First-principles data

formula  space group  system  method  remark  result
ScPt3B  P4mm  (001) surface  PET-MAD, on a structure that it relaxed and DFT didn't  -  MLIP adsorption energy E$_{ads}$ of H at the MLIP-relaxed geometry -0.37 eV; adsorption energy E$_{ads}$ of CH$_3$ (structure optimized and energy computed with a machine-learning interatomic potential) 0.42 eV; adsorption energy difference E$_{ads}$(H) − E$_{ads}$(CH$_3$) from MLIP relaxations -0.80 eV
ThIr3B2  P6/mmm  interstitial H  LDA  -  binding energy of a single interstitial H atom -0.52 eV; relaxation volume of one H interstitial 3.3 Å3; change in the cell's net magnetic moment due to a single hydrogen interstitial 0.00 Bohr magnetons
Mn$_2$FeTaO$_6$  R3, rhombohedral  -  r2SCAN+U  -  ΔH$_f$ -2.37 eV atom⁻¹
H/diamond(111) at a strain of −1%  -  -  VASP (PBE)  -  energy change upon grafting 0.000 eV per site; electron affinity χ$_s$ -0.958 eV
LaMg3  Fm-3m  (311) surface  PBE  -  surface energy 0.87 J m-2
fourfold-coordinated Cl adjacent to Ti and Mg in Y$_2$O$_3$ at Δμ(O) = −4 eV  -  -  Ours   (r2SCAN, Freysoldt)  -  optical ionization energy of the first trapped electron 2.45 eV; E$_{bind}$ 1.64 eV
LiCuO$_2$  C2/m, monoclinic  -  r2SCAN+rVV10  -  total magnetic moment per atom 0.00 μB/atom
Y$_2$O$_2$(SO$_4$)  C2/c, monoclinic  -  r2SCAN  -  STH binding energy 0.83 eV; self-trapped hole level depth 2.26 eV
HfO2: monoclinic HfO2 with 2 Al and 2 H added, and 2 Hf and 1 O removed, in charge state +2, structure 9ab068  -  -  Ours   (PBEsol)  -  ΔE vs. initial structure -0.48 eV
PbUO$_4$  Pbcm, orthorhombic  -  r2SCAN  -  ΔH$_f$ -2.67 eV atom⁻¹
CuI:Na ([Na] = 10^17 cm⁻³, growth temperature 200 °C, anion share 0.77)  -  -  HSE (33% exact exchange) with PBEsol spin-orbit shift  -  acceptor energy level 0.150 eV
NbN on nitride planes Al·Al·Al·Al·Al·Al·Al·Al·Al·Al·Al·Ga·Ga·Ga on GaN at −1% strain, In in channel plane 2  -  -  Ours   (LDA)  planes in order from the GaN  sheet electron density 31.4 10¹²/cm²; mean barrier height ⟨Φ$_B$⟩ 1.81 eV; smallest buckling of any nitride plane 0.56 Å; depth of the channel electron gas 3.41 Å; subband splitting ΔE 0.972 eV